Computed values

With DFT (PBEsol), we obtain for ordered Mg0.25Hg0.25Zn0.5Te (space group No. 156) a hole mass (harmonic mean over directions) of 0.160 m_e, a shear modulus (Hill average) of 16.45 GPa, a Young's modulus (Hill average) of 43.80 GPa, an elastic constant C11 of 65.51 GPa and an elastic constant C12 of 33.18 GPa.

With DFT (r2SCAN), we obtain for antiperovskite Li3OBr (space group No. 221) a hole mass (harmonic mean over directions) of 1.099 m_e.

Calculations on ordered RbGaSi0.5Ge0.5 (space group No. 187) ((0001) in-plane biaxial strain of +1%) with SCAN yield a volume of 30.0 Å³ per atom.

Calculations on ordered MgSn0.5Si0.5N2 (space group No. 121) with AM05 yield a mean electronic relative permittivity of 5.276, a long-wavelength refractive index (mean over directions) of 2.297 and a birefringence (extraordinary less ordinary index) of -0.184.

Calculations on Bi2SeO6 (space group No. 68) with DFT (r2SCAN) yield a lowest optical phonon at the zone centre (negative if imaginary) of 36.72 cm⁻¹, a mean electronic relative permittivity of 5.096 and a long-wavelength refractive index (mean over directions) of 2.257.

Calculations on TiVS4 (space group P2/m) with AM05+SOC yield a density of states within about 0.2 eV of the Fermi level of 0.587 states/eV per atom, a largest spin moment on one atom of 0.769 μB and a largest orbital moment on one atom, in size of 0.016 μB.

With hybrid DFT (HSE06), we obtain for Gd3ScN (space group No. 221) a formation energy of -0.54 eV per atom.

Calculations on TaRuIrCu (space group No. 47) with SevenNet-l3i5 (machine-learned potential) (remark: doubtful: it relaxed to a cell whose proportions differ from the given one's by over 8%; without LO-TO splitting) yield a highest zone-center phonon of 194 cm⁻¹.

Calculations on Cu2HgPbSSe3 (space group Cm) with PET-MAD-S 1.6 (machine-learned potential) yield a bulk modulus of 57 GPa.

Calculations on RuSi (space group No. 129) with DFT (PBEsol) yield a bulk modulus of 226 GPa.

Calculations on ordered ZnSe0.5Te0.5 (space group No. 156) (under 0.5 GPa) with hybrid DFT (HSE06) yield a change in volume of -0.916 %.

With DFT (r2SCAN), we obtain for C54 TiSi2 (space group No. 70) (remark: without LO-TO splitting) a highest zone-center phonon of 439 cm⁻¹.

With hybrid DFT (HSE06), we obtain for MgZr3 (space group No. 139) ((001) in-plane biaxial strain of +1.5%) an energy relative to the unstrained cell of 4.591 meV/atom and a mean in-plane stress, positive in tension of 2.128 GPa.

With DFT (PBEsol), we obtain for ScPdNiIn (space group No. 216) an elastic Debye temperature of 311.6 K.

Calculations on BaZn2GeSn (space group I4mm) with SevenNet-0 (machine-learned potential) yield a formation energy of -0.42 eV per atom.

With PET-MAD-S 1.6 (machine-learned potential), we obtain for ordered Cd0.75Zn0.25S0.5Te0.5 (space group No. 156) (under 4.5 GPa) a lowest optical phonon at the zone centre (negative if imaginary) of 22.53 cm⁻¹.

With DFT (PBEsol), we obtain for Mg3Rh2PtIn3 (space group No. 189) a lowest optical phonon at the zone centre (negative if imaginary) of 75.74 cm⁻¹, a resistivity from phonons at 300 K (in the basal plane) of 15.15 μΩ cm, a resistivity from phonons at 300 K (along c) of 28.25 μΩ cm, an electron-phonon coupling constant λ of 0.324 and an electrons' mean free path at 300 K of 9.411 nm.

With PET-OMat-S+D3(BJ) (machine-learned potential), we obtain for InCl2Br (space group C2/m) a lowest optical phonon at the zone centre (negative if imaginary) of 53.31 cm⁻¹.

Calculations on ScTi5 (space group P-62m) with hybrid DFT (HSE06) yield a volume of 18.2 Å³ per atom.

Calculations on 3C-SiC (+0.75% [110]/[001] shear strain) with DFT (r2SCAN) yield a mean distance to the nearest neighbour of 1.882 Å, a shortest distance from C to its first shell of neighbours of 1.882 Å and a longest distance from C to its first shell of neighbours of 1.890 Å.

Calculations on Ag3Si2 (space group No. 166) with SevenNet-l3i5 (machine-learned potential) yield a shear modulus (Hill average) of 11.80 GPa, a Young's modulus (Hill average) of 33.82 GPa, an elastic constant C11 of 95.74 GPa, an elastic constant C12 of 72.35 GPa, an elastic constant C13 of 73.09 GPa and an elastic constant C33 of 147.0 GPa.

With DFT-LDA, we obtain for ZnGeTe2 (space group R3m) a volume of 27.3 Å³ per atom.

Calculations on CdZn2Se2Te (space group No. 36) with DFT (PBEsol) yield a lowest optical phonon at the zone centre (negative if imaginary) of 38.67 cm⁻¹.

With DFT (r2SCAN), we obtain for TaRu3Ge2 (space group No. 123) a lowest optical phonon at the zone centre (negative if imaginary) of 80.83 cm⁻¹.

With hybrid DFT (HSE06), we obtain for delafossite CuAlO2 (space group R-3m) (-2% biaxial strain in the (11-20) plane) a calculated smallest direct gap of 3.956 eV.

Calculations on ordered PtS0.6SeTe0.4 (space group No. 156) with optB88-vdW yield a density of states within about 0.4 eV of the Fermi level of 0.281 states/eV per atom.

With optB88-vdW, we obtain for HfAsBi (space group No. 129) a volume of 25.0 Å³ per atom.

Calculations on Al2GeS (space group No. 122) with DFT (r2SCAN) yield a volume of 21.9 Å³ per atom.

With DFT (r2SCAN), we obtain for Mg3ScS4 (space group Cmmm) a density of states within about 0.2 eV of the Fermi level of 0.329 states/eV per atom.

With PET-MAD-S 1.6 (machine-learned potential), we obtain for PbO2 (space group I41/amd) (+3% biaxial strain in the (100) plane, other dimensions held) an energy relative to the unstrained cell of 20.68 meV/atom and a mean in-plane stress, positive in tension of 6.446 GPa.

Calculations on Ir2Rh3Al5 (space group P4/mmm) with DFT (PBEsol) yield a lowest optical phonon at the zone centre (negative if imaginary) of 65.73 cm⁻¹, a resistivity from phonons at 300 K (in the basal plane) of 5.682 μΩ cm, a resistivity from phonons at 300 K (along c) of 5.560 μΩ cm, an electron-phonon coupling constant λ of 0.131 and an electrons' mean free path at 300 K of 56.13 nm.

With hybrid DFT (HSE06), we obtain for MoB3 (space group No. 166) a lowest optical phonon at the zone centre (negative if imaginary) of 266.9 cm⁻¹.